Calculated properties

RhF6* → RhF5* + F* on Si-terminated RhSi(011) (MnP type, b < a < c) with 20.2 Rh nm⁻² preadsorbed, 1.58 nm² surface supercell
functional: rev-vdW-DF2
Rh-F distance in the transition state (breaking bond): 2.75 Å
magnitude of the transition state's imaginary frequency (rigid slab): 52 cm-1
net Bader charge on the adsorbate in the transition state: -1.81 e
zero-point correction to the forward barrier: -0.01 eV